Compound; Symmetry; System; Functional; Remark; Result
monoclinic hafnium dioxide; -; Nb_Hf–V_O, lowest-energy configuration for each charge state; r2SCAN; not checked against measurements; "V_rel (q = +1, E_F = VBM) -4.2 Å3; relaxation volume at charge +1, Fermi level at the bottom of the conduction band -3.3 Å3; formation energy shift per percent of tensile biaxial (001) strain, q = +1, at E_F = E_V 89 meV/%; formation energy strain slope, uniaxial tension ∥ [100], q = +1, E_F − E_VBM = 0 55 meV/%"
alpha-aluminium oxide; R-3c; Ca_Al–Si_Al, lowest-energy configuration for each charge state; HSE06; not checked against measurements; "V_rel (q = +1, E_F = VBM) 9.3 Å3; relaxation volume at charge +1, Fermi level at the bottom of the conduction band 17.5 Å3"